MgLu$_{2}$B$_{6}$ [P6/mmm], P6/mmm order with 33% unlike pairs by GGA-PBEsol => mean atomic volume 10.5 Å3/atom
K$_{3}$OsS$_{4}$ [I4/mmm] by r²SCAN => magnetization M 0.15 μB/atom
C$_{28}$H$_{22}$O$_{2}$S$_{4}$ [P2$_{1}$/c] by SCC-DFTB+LJ (tight binding) => calculated band gap 1.33 eV
K$_{4}$NaLiB$_{2}$P$_{4}$ [Cm] by LDA => reciprocal of the direction-averaged inverse hole effective mass 0.981 m₀